Calculated properties

Q: What does r²SCAN give for a neutral cadmium vacancy in Be<sub>2</sub>CdZn<sub>2</sub>Se<sub>5</sub> (#160) (40-atom cell)?
A: The mean outward shift of the defect site's first shell of neighbours is -0.256 Å and the largest shift of a host atom is 0.308 Å.

Task: estimate the r²SCAN result for a (0 0 1)-oriented HfNbSn surface (#139) (22.7 Å film).
Answer: mean distance to the nearest neighbour 2.879 Å, distance between the film's outermost nuclei 19.77 Å and shortest distance between two atoms 2.866 Å

Q: What does HSE12s give for Cd<sub>3</sub>S<sub>2</sub>Se (#186)?
A: The computed smallest direct gap is 1.859 eV.

Task: estimate the PET-OMAD-S (machine-learned potential) result for a sulfur-for-tellurium substitution in Sc<sub>6</sub>CrTe<sub>2</sub> (#189) (1 in 6).
Answer: substitution energy -0.61 eV

Q: What does HSE give for neutral gold on the niobium site (site 2 of 7) in Nb<sub>13</sub>Au<sub>3</sub> (#38) (32-atom cell, Nb-rich) (remark: doubtful: it includes the strain energy of another functional's geometry)?
A: The formation energy is 0.33 eV.

Task: estimate the HSEsol result for CsRbV<sub>2</sub>N<sub>4</sub> (#216).
Answer: computed band gap 1.26 eV

Q: What does HSE give for Pt<sub>8</sub>AgAu (#10)?
A: The computed band gap is 0.00 eV.

Q: What does HSE give for Cs2CuAgO2 (Fmmm)?
A: The elastic Debye temperature is 149.2 K.

Task: estimate the r²SCAN+SOC result for a neutral V-on-Hf antisite (site 3 of 4) in VHf4TaC6 (P1) (36-atom cell).
Answer: density of states within about 0.4 eV of the Fermi level 0.326 states/eV per atom

Task: estimate the r²SCAN+rVV10 result for a platinum-for-lithium substitution in Li<sub>4</sub>Ca<sub>2</sub>MgSi<sub>2</sub>N<sub>6</sub> (#12) (1 in 12).
Answer: net spin moment of the cell 1 μB and largest spin moment on one atom 0.286 μB

Task: estimate the HSE result for a (0 1 0)-oriented AgCuGeSe<sub>3</sub> surface (#9) (6.0 Å film).
Answer: electron affinity 5.43 eV

Q: What does HSE give for a (0 1 0)-oriented W<sub>3</sub>Mo<sub>2</sub>Ni surface (#38) (9.7 Å film)?
A: The work function is 4.13 eV.

Task: estimate the HSE result for SrAuCuSi2 (I-4m2).
Answer: computed band gap 0.00 eV

Q: What does HISS give for a sheet of PbSnS<sub>2</sub> (#14) (2 layers)?
A: The electron affinity is 2.81 eV.

Task: estimate the PET-OMat-S (machine-learned potential) result for Ba4Pd5Rh3Cd4 (Cm).
Answer: shear modulus (Hill average) 14.57 GPa, Young's modulus (Hill average) 38.16 GPa, highest zone-centre vibration of the computed cell 196.9 cm⁻¹, energy of mixing from BaPd2Cd and BaRh2Cd in the Pmmn structure 23.68 meV/atom, Poisson's ratio (Hill average) 0.309 and longitudinal speed of sound in a polycrystal 2.704 km/s

Task: estimate the r²SCAN+SOC result for neutral niobium on the tantalum site in TaNb<sub>4</sub>Si<sub>3</sub> (#15) (32-atom cell).
Answer: density of states within about 0.4 eV of the Fermi level 0.511 states/eV per atom

Q: What does HSE give for a neutral gallium vacancy in Mg<sub>7</sub>In<sub>2</sub>Ga (#156) (70-atom cell)?
A: The density of states within about 0.4 eV of the Fermi level is 0.322 states/eV per atom.

Q: What does r²SCAN give for RuSn<sub>4</sub> (#68) (remark: doubtful)?
A: The density of states within about 0.2 eV of the Fermi level is 0.469 states/eV per atom.

Q: What does MACE-MPA-0 (machine-learned potential) give for Sr<sub>3</sub>In<sub>4</sub>Ga<sub>2</sub> (#12)?
A: The volume is 29.3 Å³/atom.

Task: estimate the GGA-PBEsol result for Gd substituting for Cd in rock-salt CdS (Fm-3m) (1 in 16) (remark: doubtful).
Answer: substitution energy -3.69 eV

Q: What does r²SCAN give for the (001) surface of Hg3ZrSe2Br6 (P21/c) (20.3 Å film)?
A: The surface energy is 0.26 J/m2.

Task: estimate the r²SCAN+D3(BJ)-ATM result for a neutral sodium vacancy (site 2 of 3) in Na<sub>3</sub>VBr<sub>6</sub> (#5) (30-atom cell, from the pure elements).
Answer: formation energy 3.89 eV

Task: estimate the MVS result for CeLuGa<sub>2</sub>O<sub>6</sub> (#155).
Answer: largest spin moment on one atom 1.093 μB

Task: estimate the HSE result for a neutral lanthanum vacancy (next to 2 O) in La<sub>4</sub>In<sub>2</sub>O (#139) (35-atom cell, from the pure elements) (remark: doubtful: it includes the strain energy of another functional's geometry).
Answer: formation energy 1.65 eV